formula, symmetry, functional, result
Cu₂As₂O₇, C2/c, r2SCAN+U, G 39 GPa; Young's modulus E 99 GPa
Li9Ca2AlNF13, I4mm, DFT-HSE06, computed minimum direct band gap 4.38 eV
Th₃SeS₂, P3̄m1, DFT-r2SCAN, mean atomic volume 24 Å³/atom
LiAt, Fm3̄m, r2SCAN+rVV10, G 13 GPa; Young's modulus E 33 GPa